r2SCAN meta-GGA run on Sc4Ni4Ga3Si in P2/m finished: average bond length from Ga to its 6 closest atoms = 2.521 Å, average bond length from Si to its 6 closest atoms = 2.459 Å
r²SCAN+SOC run on PtPdNi2Ge4 in Pm finished: density of states within about 0.4 eV of the Fermi energy = 0.295 states/eV per atom
HSE06 hybrid DFT run on Mg2SeTe in R3m, (11-20) surface, 19.7 Å film finished: theoretical lowest direct bandgap = 2.931 eV
SOGGA run on orthorhombic Cs2Pt3Te4 (110) in Fmmm, 6.0 Å film (remark: doubtful: it includes the strain energy of another functional's geometry) finished: surface energy = 0.64 J m-2
GAM run on monoclinic Cu2HgSnSeTe3 in Cm, Br-on-Se substitution, 1 in 4 finished: density of states within about 0.4 eV of the Fermi energy = 0.159 states/eV per atom
HISS run on orthorhombic Mg3VO4 in Cmmm finished: theoretical largest gap near E_F = 4.589 eV, theoretical energy gap between occupied and unoccupied states = 4.589 eV, largest atomic spin magnetic moment = 2.404 Bohr magnetons
GGA-PBEsol run on TaRuRhGe, (100) slab, about 8 Å thick, with Ir for the outermost Rh finished: density of states within about 0.2 eV of the Fermi energy = 0.614 states/eV per atom
vdW-DF-C09 run on monoclinic MgPb4Se5 in C2/m (remark: doubtful: it includes the strain energy of another functional's geometry) finished: formation energy = -0.74 eV atom⁻¹
DFT-LDA run on monoclinic Ga7P2Sb5 in Cm, Sn-on-Ga substitution (site 1 of 7), 1 in 21 finished: theoretical energy gap between occupied and unoccupied states = 0.000 eV
HSE06 hybrid DFT run on hexagonal Y6AlTe2 (10-10) in P-62m, 21.3 Å film finished: electron work function = 3.02 eV
DFT-LDA run on tetragonal GeTe2 (110) in I-42d, 8.2 Å film finished: ionisation energy = 4.44 eV
r2SCAN meta-GGA run on Ni2AuSn in I4/mmm finished: density of states within about 0.4 eV of the Fermi energy = 0.541 states/eV per atom
TPSS run on InSbSe3, Hg substituting for In in a sheet, 1 in 4 (remark: doubtful: it includes the strain energy of another functional's geometry) finished: substitution energy E_sub = 1.33 eV
r2SCAN meta-GGA run on trigonal Ga6P2AsSb3 in P3m1, neutral antisite Sb on the P sublattice (site 1 of 2), 36-atom cell, from the pure elements finished: ΔE_f = 0.31 eV
r²SCAN+rVV10 run on monoclinic Tl3SCl in C2/m, Ca-on-Tl substitution (next to 3 S), 1 in 18 finished: lattice parameter along the a axis = 12.09 Å, unit-cell edge length b = 3.964 Å, unit-cell parameter c = 12.41 Å, mean dopant-site bond length (CN = 3) = 2.679 Å, volume change per atom = -1.193 %
GGA-PBEsol run on Na5AuBr4 in C2/m finished: atomic volume = 26.1 Å^3/atom